Simulation summary

Formula; Symmetry; Case; Theory; Remark; Result
Ni3Ca2P; R-3m, #166; -; PET-OMat-S (machine-learned potential); -; "elastic constant C44 23.72 GPa; isotropic Poisson ratio (VRH) 0.322; longitudinal acoustic velocity (polycrystalline average) 5.197 km s⁻¹; vt (polycrystal) 2.663 km s⁻¹; θD from the mean sound velocity 358.3 K"
SnTe2; Fd-3m; -; rSCAN; -; theoretical bandgap 0.00 eV
MgCd4STe4; R3m, #160; -; HSE; -; formation energy -0.70 eV per atom
HgZn2S3; P1, #1; -; DD-r2SCANH; -; theoretical bandgap 1.87 eV
AlCd3Ni4; I4/mmm, #139; -; r²SCAN; -; density of electronic states g(E) within roughly 0.2 eV on either side of the Fermi level 0.573 states/eV per atom
AlGaP2; P3m1, #156; -2% equibiaxial strain in (0001); GGA-PBEsol; -; electron effective mass 0.27 mₑ
Na2SiSe3; Cmc2_1, #36; -0.5% equibiaxial strain in (001); r²SCAN; -; "orientationally averaged effective hole mass (harmonic average) 1.050 mₑ; energy difference ΔE with respect to the unstrained lattice 0.277 meV per atom; average in-plane normal stress (+ tensile, − compressive) -0.328 GPa"
Ag4HF3; Pm-3m, #221; -; WC; -; theoretical smallest direct gap 0.702 eV
alpha-diplatinum silicide; -; -2% strain applied along the [110] axis; HSE; -; "density of electronic states g(E) within roughly 0.2 eV on either side of the Fermi level 0.196 states/eV per atom; mean Fermi speed 13.17 10⁵ m/s; energy difference ΔE with respect to the unstrained lattice 9.127 meV per atom; applied uniaxial stress (σ > 0 for tension) -9.121 GPa"
V2MgO5; Cmcm, #63; +2.4% strain applied along the [001] axis; r²SCAN; doubtful; electron effective mass 2.55 mₑ
SbGaSeTe2; R3m; -; vdW-DF-C09; without LO-TO splitting; top zone-centre optical mode 190 1/cm
Sn2Rh; Cmce, #64; -; r2SCAN+SOC; doubtful: the average over energy may be far from the value at the Fermi level itself, and can even change the other way; density of electronic states g(E) within roughly 0.4 eV on either side of the Fermi level 0.354 states/eV per atom
Ga2NiFe4; R-3m, #166; -; GGA-PBEsol; -; "density of electronic states g(E) within roughly 0.2 eV on either side of the Fermi level 0.457 states/eV per atom; spin polarization near the Fermi level 12.56 %; maximum spin magnetic moment on a single atom 2.179 μ_B"
Cu3Nb; Pm-3m, #221; -; HSE; -; "density of electronic states g(E) within roughly 0.2 eV on either side of the Fermi level 0.444 states/eV per atom; spin polarization near the Fermi level -48.11 %"
Ga5InAg; P4/mmm, #123; -; PET-MAD-S 1.6 (machine-learned potential); -; mean atomic volume 19.6 A^3/atom
Al2Mg3Se6; R3, #146; -; r²SCAN; -; bulk modulus B0 37 GPa
TiSn3S7Se; R3m; +2% uniaxial strain along [0001], other dimensions held; LAK; doubtful; orientationally averaged effective hole mass (harmonic average) 1.037 mₑ
SnCd3S3Te; Amm2, #38; -; GGA-PBEsol; -; formation energy -0.40 eV per atom
Sr3BaO3; Imm2, #44; +0.5% equibiaxial strain in (001); GLLB-SC; -; theoretical smallest direct gap 1.209 eV
Zn2Ag3CuSi2S8; P1, #1; -; HSE; -; theoretical bandgap 2.57 eV
Al3InN3As; P3m1, #156; -; r²SCAN; -; "density ρ 4.547 g/cc; mean nearest-neighbor separation 1.996 angstrom; lattice parameter along the a axis 3.396 angstrom; lattice parameter c 11.44 angstrom; average N-site bond length (4 nearest neighbors) 2.038 angstrom"
copper(II) hexafluorozirconate (CuZrF6); R-3, #148; -; r²SCAN; -; net magnetization 0.12 Bohr magnetons per atom
ZnBeGe2N4; I-4, #82; -; DD-r2SCANH; -; theoretical bandgap 4.32 eV
AlRu9; P-6m2, #187; -; GGA-PBEsol; -; density of electronic states g(E) within roughly 0.2 eV on either side of the Fermi level 0.773 states/eV per atom
BiSrSeS; R3m, #160; -; mBEEF; -; "density of electronic states g(E) within roughly 0.2 eV on either side of the Fermi level 0.543 states/eV per atom; mean Fermi speed 3.763 10⁵ m/s"
Cs3H2F; P-3m1, #164; -; evGW0@r2SCAN; -; theoretical bandgap 5.52 eV
La2Te2HF; P-6m2; -; r²SCAN; -; mean atomic volume 23.7 A^3/atom
Ir2RuWO8; Cmm2, #35; +2% strain applied along the [100] axis; r²SCAN; -; "lattice parameter along the a axis 6.584 angstrom; lattice constant b 6.589 angstrom; lattice parameter c 6.118 angstrom; density ρ 9.977 g/cc; mean nearest-neighbor separation 1.958 angstrom; shortest bond length from Ru to its first coordination sphere 1.959 angstrom"
Lu4AgLi3Se8; P-3m1, #164; -; LDA; doubtful: it includes the strain energy of another functional's geometry; formation energy -1.53 eV per atom
VNbF6; I4/mmm, #139; -; r²SCAN; -; net magnetization 0.00 Bohr magnetons per atom
CuTa; Pm-3m, #221; -; HSE; -; density of electronic states g(E) within roughly 0.2 eV on either side of the Fermi level 0.232 states/eV per atom
AlIrNbLi; F-43m, #216; -; GGA-PBEsol; doubtful: the gap is so narrow that the bands may be crossed or inverted; theoretical bandgap 0.03 eV